Q: What does r2SCAN+rVV10 give for a Si atom (bonded to H and 3 Cl, and to Al of the surface) of intact adsorbed SiHCl3 on clean Al(111) surface (coverage 0.91 per nm²) (remark: partly dissociated, with a bond stretched by over 18%; at best metastable, as a reacted form is lower)?
A: The d(Si–H) is 1.48 Å, the shortest Si-Cl bond distance is 2.07 Å, the longest Si–Cl bond length is 2.50 Å, the d(Si–Al_surf) is 2.51 Å and the height h above the top non-H atom of the adsorbate-free slab is 2.6 Å.